DFT results

an isolated SnO₂(100) slab of 2 cation planes built from the α-PbO₂-like Pbcn phase (indices based on a 4.7 × 5.7 × 5.2 Å unit cell, bare surfaces) was studied in HSE06 on r2SCAN+rVV10 geometries (remark: not checked against measurements), where its γ_surf (mean of both faces) equals 1.7 J/m², its energy with the rutile-structured bulk (P42/mnm) taken as zero equals 1641.9 meV per cation, its ΔE_bulk of the parent crystal vs. rutile (P42/mnm) equals 59.1 meV per cation and its abs. face-to-face vacuum-level offset equals 0.00 eV.

Within one-shot HSE06 on r2SCAN+rVV10 orbitals and geometries, a free-standing (100) film of 8 cation layers cut from tetragonal (P42/nmc) Hf0.5Zr0.5O2 (indexed on a 3.6 × 3.6 × 5.2 Å cell, Hf and Zr in alternate planes, with 1 HF taken up on each face per 37 Å² cell) (remark: not checked against measurements; it may have no barrier to the lower form; only metastable) is found to have a γ_surf (mean of both faces, relative to the crystal and free HF at 0 K) of 0.4 J/m² and an energy with respect to the bulk monoclinic (P21/c) phase and isolated HF at 0 K of 231.1 meV per cation.

A (221)-oriented surface of Ni (space group #225) (miscut from (111), without reconstruction) was studied in RPBE on rescaled PBEsol geometries (remark: not checked against measurements), where its γ_surf equals 1.9 J/m². In the lab, Ni (Fm-3m) shows a mean surface energy of 1.81 J/m² (solid at melting point).

an isolated GeO₂(110) slab of 4 cation planes built from the α-PbO₂-like Pbcn phase (2 adsorbed H₂O per face per 33 Å² surface unit cell, indices based on a 4.3 × 5.3 × 4.8 Å unit cell) was studied in r2SCAN+rVV10 (remark: this method missed its lab check), where its γ_surf (mean of both faces, relative to the crystal and free H2O at 0 K) equals -0.3 J/m² and its binding energy per adsorbed H₂O relative to the pristine film (negative for favorable binding) equals -2.070 eV.

Within r2SCAN+rVV10, a free-standing (0001) film of 8 cation layers cut from hexagonal (P-3m1) La2O3 (indexed on a 3.9 × 3.9 × 6.1 Å cell, bare) (remark: not checked against measurements) is found to have a γ_surf (mean of both faces) of 1.0 J/m², an energy above bulk hexagonal (P-3m1) of 203.1 meV per cation and an abs. face-to-face vacuum-level offset of 0.00 eV.

a free-standing (010) film of 2 cation layers cut from polar orthorhombic (Pca21) HfO2 (polar axis c, with 2 × (O replaced by 2 F) on each face per 26 Å² cell) was studied in r2SCAN on r2SCAN+rVV10 geometries (remark: not checked against measurements; it may have no barrier to the lower form; only metastable), where its γ_surf (mean of both faces, relative to the crystal and free HF and H2O at 0 K) equals -1.0 J/m² and its relative energy ΔE with the bulk m-phase (P21/c) and isolated HF and H₂O at 0 K as reference states equals -755.9 meV per cation.

a free-standing (001) nanosheet of β-Ga₂O₃ (C2/m) containing 6 layers of cations (indexed on a 12.2 × 3.0 × 5.8 Å cell, 2×1 supercell, 1 O per face each replaced by 2 Cl, per 37 Å² cell) was studied in r2SCAN on r2SCAN+rVV10 geometries (remark: not checked against measurements), where its γ_surf (mean of both faces, relative to the crystal and free HCl and H2O at 0 K) equals 0.6 J/m², its energy relative to the bulk β (C2/m) phase and free HCl and H2O at 0 K equals 119.5 meV per cation and its ΔE per O → 2 Cl exchange vs. the bare slab (HCl in, H₂O out, negative if favorable) equals -2.317 eV.

The (20-23) surface of Co (space group P63/mmc) (unreconstructed, terrace ending in a close pair of planes, vicinal to (10-11), lowest-energy edge termination in PBEsol, whose least coordinated atom is Co with 7 neighbours) was studied in r2SCAN+rVV10 on rescaled PBEsol geometries (remark: not checked against measurements; a single point with large forces left, so relaxing it would change the energy), where its γ_surf equals 2.9 J/m². When Co (Fm-3m) is measured, the mean surface energy is 2.282 J/m² (high temperature, near melting point).